{"compound": "Ti2Cu2Si2AsP", "space_group": "P4mm", "method": "r2SCAN-L", "volume [Å³/atom]": 14.2}
{"compound": "CaCuSiGe2", "space_group": "I4mm, no. 107", "method": "AM05", "density of states within about 0.2 eV of the Fermi level [states/eV per atom]": 0.225}
{"compound": "L12 Pt3Ni", "space_group": "Pm-3m", "system": "+2.25% shear strain between [110] and [001]", "method": "GGA-PBEsol", "remark": "without LO-TO splitting", "top optical phonon [cm-1]": 215}
{"compound": "wurtzite GaP", "space_group": "P63mc", "system": "-1.5% biaxial strain in the (10-10) plane", "method": "optB88-vdW", "energy relative to the unstrained cell [meV/atom]": 5.413, "mean in-plane stress, positive in tension [GPa]": -2.729}
{"compound": "Mn2CoB2", "space_group": "Cmmm, no. 65", "method": "MGGAC", "net moment [μB/atom]": 1.42}
{"compound": "Ta6C3N", "space_group": "R3, no. 146", "method": "MACE-MPA-0 (machine-learned potential)", "shear modulus (Hill average) [GPa]": 132.1, "Young's modulus (Hill average) [GPa]": 346.1, "elastic constant C11 [GPa]": 495.2, "elastic constant C12 [GPa]": 217.9, "elastic constant C13 [GPa]": 213.2, "elastic constant C33 [GPa]": 458.7}
{"compound": "HfTi2Pt9", "space_group": "P-3m1", "method": "vdW-DF-C09", "remark": "doubtful: it includes the strain energy of another functional's geometry", "energy of mixing from TiPt3 and HfPt3 in the Pm-3m structure [meV/atom]": 5.576}
{"compound": "CsHS", "space_group": "P21/m, no. 11", "system": "ε_biax = -1% in the (010) plane", "method": "r²SCAN", "remark": "without LO-TO splitting", "top optical phonon [cm-1]": 2663}
{"compound": "AuPd3In2", "space_group": "Amm2, no. 38", "method": "MACE-MPA-0 (machine-learned potential)", "shear modulus (Hill average) [GPa]": 27.19, "Young's modulus (Hill average) [GPa]": 75.35, "Poisson's ratio (Hill average)": 0.386, "longitudinal speed of sound in a polycrystal [km/s]": 3.526, "transverse speed of sound in a polycrystal [km/s]": 1.522, "elastic Debye temperature [K]": 196.8}
{"compound": "NiZnGa", "space_group": "Amm2", "method": "r²SCAN", "volume [Å³/atom]": 14.8}
{"compound": "MoSeTe", "space_group": "P63mc, no. 186", "method": "r2SCAN+rVV10", "energy of formation [eV/atom]": -0.31}
{"compound": "monoclinic ScOF", "method": "GGA-PBEsol", "calculated smallest direct gap [eV]": 4.693}